First-principles data

- Ta3Nb5P8 in Cm, neutral P-on-Nb antisite (site 2 of 5), 32-atom cell, from the pure elements: r2SCAN meta-GGA formation energy E$_{f}$ 4.7 eV